PBEsol (partly with r2SCAN force constants) + T-matrix and Boltzmann transport gives Sb on In's site in zinc-blende InP in F-43m (charge +2, no free-carrier scattering, 1e20 defects/cm³) (remark: the same calculation in r2SCAN missed its lab check on dopants that give free carriers; the defect's scattering is probably a little low) a lattice thermal conductivity at 300 K (with only the defect's force-constant change) of 32.7 W/(m K).
rev-vdW-DF2 gives the reaction Si3H8* → SiH3SiHSiH3* + H* on Si-terminated CoSi2(111) precovered with 6.3 CH2CHCH2 per nm² (supercell area of 1.12 nm²) (remark: this method missed its lab check on clean surfaces' barriers; the surface itself rearranges; the search may have missed a lower arrangement of the layer; the barrier may be too low, as DFT didn't follow the whole path) an activation barrier from the adsorbed reactant of 2.13 eV and an energy of the transition state relative to the gas-phase reactant of 1.67 eV.
harmonic transition-state theory on RPBE//rev-vdW-DF2 gives CH₂CCHC(CH₂)O* dissociation to CH₂CCHCCH₂* and O* on NiSi(010) with mixed Ni/Si termination (indexed with b < a < c) a log10 of the forward rate constant in s⁻¹ (200 °C) of 2.7, a log10 of the forward rate constant in s⁻¹ (300 °C) of 4.6, a log10 of the forward rate constant in s⁻¹ (400 °C) of 5.9 and a log10 of the backward rate constant in s⁻¹ (300 °C, per site at unit coverages) of -4.0.
PBE0-D3(BJ)/SMD//B3LYP-D4 predicts that Si–Si bond cleavage in the silicon cluster model SiH(SiH₃)₂-SiH₃ by OH⁻ in the presence of N(CH₃)₄⁺ in aqueous solution (associative mechanism, 3 additional explicit waters, preformed etchant complex at 1 mol/L) (remark: this method missed its lab check) has a Gibbs energy of the reactant complex relative to the separated reactants (25 °C) of 27.4 kJ/mol, a Gibbs energy of the first transition state relative to the separated reactants (Si-O forms, 25 °C) of 50.2 kJ/mol, a Gibbs energy of the first intermediate relative to the separated reactants (adduct, 25 °C) of 33.0 kJ/mol, a Gibbs energy of the second transition state relative to the separated reactants (Si-Si breaks, 25 °C) of 60.2 kJ/mol, a Gibbs energy of the second intermediate relative to the separated reactants (with the bond broken and a new group on the center, 25 °C) of 46.3 kJ/mol and a Gibbs energy of the product complex relative to the separated reactants (25 °C) of -38.6 kJ/mol.
optB88-vdW//rev-vdW-DF2 gives CH₂NCH₂CH₂N(a) → CHNCH₂CH₂N(a) + H(a) on NiAl(110)-Al/Ni (remark: the same calculation in rev-vdW-DF2 missed its lab check) an activation barrier from the adsorbed reactant of 0.86 eV.
r2SCAN-D4//ωB97X-D3(BJ) gives gaseous GeMe3(OPh) (name: trimethyl(phenoxy)germane) (remark: not checked against measurements; the ion is at best metastable) an adiabatic electron affinity of -0.39 eV and an anion vertical detachment energy of 2.04 eV.
CCSD(T)//ωB97X-D3(BJ) gives the reaction Si(OH)₂(g) + e⁻ → Si(OH)⁺(g) + OH⁻(g) + e⁻ (remark: not checked against measurements) a thermochemical threshold energy at 0 K of 10.23 eV.
r2SCAN meta-GGA predicts that an O atom (bonded to 3 In and 1 Zn; 3.58 Å from the defect) at an O vacancy holding one H (charge +1; as H on metal; the missing O was bonded to 3 In; nearest metals In at 1.8 Å, In at 2.1 Å, In at 3.5 Å, In at 3.6 Å and In at 3.6 Å) in In-Zn-O in the amorphous phase (In:Zn at. ratio 2:1) (remark: not checked against measurements; a learned potential made the glass; includes a lasting rearrangement of the glass; without the cell's charged background, about 0.2 eV higher per unit of positive charge; with the core hole its sign may differ) has an initial-state O 1s binding-energy shift (relative to its element's mean in the defect-free film) of 0.12 eV and an initial-state O 1s binding-energy shift (relative to the same atom without the defect) of 0.06 eV.